Simulation summary

Formula; Symmetry; Case; Theory; Remark; Result; experimental value
trigonal TaNbVN3 (tantalum niobium vanadium nitride); P3m1, #156; under 4 GPa pressure; revPBE; -; density of states within about 0.4 eV of the Fermi level 0.296 states/eV per atom; -
Mg2PCl; R3m; +1.2% biaxial strain in the (0001) plane; DFT (PBE); without LO-TO splitting; highest zone-center phonon frequency 388 cm⁻¹; -
InAlO3; R32; -; WC; -; theoretical band gap 2.48 eV; -
hexagonal Al5C3N; P6_3/mmc, #194; uniaxial strain ∥ [0001]: -1%; DFT (PBEsol); -; mean electron effective mass 0.34 electron masses; -
cubic Bi2RuAlO6 (bismuth ruthenium aluminum oxide); Fm-3m, #225; under 6 GPa pressure; DFT (PBE); doubtful; net magnetic moment 0.03 μB per atom; -
orthorhombic NbRu3O8 (niobium ruthenium oxide); Cmmm, #65; -; DFT (PBEsol); -; theoretical band gap 0.00 eV; -
wurtzite BN; -; -; MACE-MPA-0+D3(BJ) (machine-learned potential); -; bulk modulus 432 GPa; bulk modulus 400 GPa (wurtzite, 300 K)
BaCrSb2; I4/mmm; at 6 GPa; WC; -; net magnetic moment 0.00 μB per atom; -